DFT results

[DFT (PBE)] GeMg₂Se₃ (space group P3̄m1): density = 4.566 g/cm^3, average nearest-neighbour interatomic distance = 2.776 Å, unit cell dimension a = 3.945 Å, lattice constant c = 9.661 Å, mean Ge-site bond distance (CN = 6) = 2.836 Å
[DFT (PBEsol)] Fe₂CoPd (space group P4/mmm): density = 9.506 g/cm^3, average nearest-neighbour interatomic distance = 2.507 Å, unit cell dimension a = 2.708 Å, lattice constant c = 19.80 Å, mean Pd-site bond distance (CN = 12) = 2.667 Å
[DFT (PBEsol)] NiPO₃ (space group R3m): density = 4.021 g/cm^3, average nearest-neighbour interatomic distance = 1.718 Å, unit cell dimension a = 5.249 Å
[r2SCAN+D3(BJ)] AlB₃As₄ (space group C2/m): density = 4.762 g/cm^3, average nearest-neighbour interatomic distance = 2.081 Å, unit cell dimension a = 24.29 Å, length of lattice vector b = 3.483 Å, lattice constant c = 6.117 Å, conventional unit cell angle β = 104.6 °
[DFT (PBEsol)] CuHP₂O₆ (space group R32): density = 5.029 g/cm^3, average nearest-neighbour interatomic distance = 1.700 Å, unit cell dimension a = 4.585 Å, lattice constant c = 12.11 Å, mean Cu-site bond distance (CN = 3) = 1.861 Å
[DFT (PBEsol)] Li₆CoAs₂ (space group P6̄2m): density = 3.222 g/cm^3, average nearest-neighbour interatomic distance = 2.634 Å, unit cell dimension a = 7.433 Å, lattice constant c = 2.698 Å, mean As-site bond distance (CN = 11) = 2.695 Å
[DFT (PBEsol)] In2Al2P3Bi (space group Pm): density = 4.790 g/cm^3, average nearest-neighbour interatomic distance = 2.486 Å, unit cell dimension a = 7.192 Å, length of lattice vector b = 4.115 Å, lattice constant c = 7.264 Å, conventional unit cell angle β = 109.2 °
[DFT (PBEsol)] Cu2GaScSe4 (space group I-4): density = 5.130 g/cm^3, average nearest-neighbour interatomic distance = 2.423 Å, unit cell dimension a = 5.605 Å, lattice constant c = 11.49 Å, mean Sc-site bond distance (CN = 4) = 2.568 Å
[DFT (r2SCAN)] Pb₃HfSn₂O₉ (space group Cmmm): density = 9.527 g/cm^3, average nearest-neighbour interatomic distance = 2.188 Å, unit cell dimension a = 5.781 Å, length of lattice vector b = 17.36 Å, lattice constant c = 4.105 Å, mean Sn-site bond distance (CN = 6) = 2.044 Å
[DFT (PBE)] GaScBN₃ (space group P3m1): density = 4.286 g/cm^3, average nearest-neighbour interatomic distance = 1.791 Å, unit cell dimension a = 3.128 Å, lattice constant c = 15.32 Å, mean Sc-site bond distance (CN = 4) = 2.034 Å
[DFT (PBEsol)] HfNb₃ (space group P6̄m2): density = 10.13 g/cm^3, average nearest-neighbour interatomic distance = 2.904 Å, unit cell dimension a = 2.904 Å, lattice constant c = 10.26 Å, mean Nb-site bond distance (CN = 12) = 2.980 Å
[DFT (PBEsol)] Ba₃Hf₂SnO₉ (space group P3̄m1): density = 7.980 g/cm^3, average nearest-neighbour interatomic distance = 2.245 Å, unit cell dimension a = 5.871 Å, lattice constant c = 7.191 Å, mean Sn-site bond distance (CN = 6) = 2.068 Å
[DFT (PBEsol)] WPt₂Te₆ (space group C2/m): density = 9.884 g/cm^3, average nearest-neighbour interatomic distance = 2.687 Å, unit cell dimension a = 21.11 Å, length of lattice vector b = 3.850 Å, lattice constant c = 5.539 Å, conventional unit cell angle β = 91.34 °
[DFT (PBEsol)] MnTe (space group P6₃/mmc): density = 7.170 g/cm^3, average nearest-neighbour interatomic distance = 2.766 Å, unit cell dimension a = 3.971 Å, mean Te-site bond distance (CN = 6) = 2.766 Å [experimental value: a = 4.132, c = 6.712 Å (NiAs type); MnTe (hexagonal, P63/mmc): density 6 g/cm³ (298 K)]
[DFT-LDA] ferroelectric LiNbO₃ (space group R3c): density = 4.830 g/cm^3, average nearest-neighbour interatomic distance = 1.908 Å, unit cell dimension a = 5.072 Å, lattice constant c = 13.69 Å, minimum pair distance r_min around Nb sites = 1.883 Å [experimental value: density 4.7 g/cm³ (single crystal, Li-deficient), a = 5.148, c = 13.863 Å (single crystal, congruent composition)]
[DFT (PBE)] GaSn (space group R3̄m): density = 6.481 g/cm^3, average nearest-neighbour interatomic distance = 3.173 Å, unit cell dimension a = 3.320 Å, lattice constant c = 15.17 Å, minimum pair distance r_min around Sn sites = 3.173 Å